rVV10 gives Nb2 S10 Ta1 V1 [Pm, No. 6] (remark: doubtful: the cell and its end members may not have kept one structure) an E_mix (ref. Nb3VS10 and Ta3VS10, both Pm) of 0.187 meV per atom. B1WC gives Nb1 S10 Ta2 V1 [Pm, No. 6] (remark: doubtful: it includes the strain energy of another functional's geometry) an E_mix (ref. Nb3VS10 and Ta3VS10, both Pm) of -0.817 meV per atom.